DFT results

crystal & symmetry & theory & remark & alloy formation enthalpy from the P-6m2 parent compounds TiO and TiSe [meV atom⁻¹] \\
\hline
Ti2SeO & P-62m & MACE-MPA-0 (machine-learned potential) & doubtful: the cell and its end members may not have kept one structure & 420.5 \\